{"formula": "KGdSiSe4", "sg": "P21", "xc": "r2SCAN+rVV10", "electron DOS mass mde [m0]": 41, "effective density of states in the conduction band at room temperature [per cm³]": 6.6e+21, "CB1–CB2 separation within the CBM spin channel [eV]": 0.00, "effective hole mass [m0]": 0.90, "density-of-states mass md* for holes [m0]": 2.1, "Nv at room temperature [per cm³]": 7.9e+19}
{"formula": "Na2AgUS4", "sg": "P2/m", "xc": "r2SCAN", "electron DOS mass mde [m0]": 5.8, "effective density of states in the conduction band at room temperature [per cm³]": 3.5e+20, "CB1–CB2 separation within the CBM spin channel [eV]": 0.04, "effective hole mass [m0]": 0.91, "density-of-states mass md* for holes [m0]": 2.6, "Nv at room temperature [per cm³]": 1.1e+20}